| formula | space group | theory | formation energy [eV per atom] |
|---|---|---|---|
| hexagonal InScS3 | P6_3/mmc, no. 194 | GGA-PBE | -1.12 |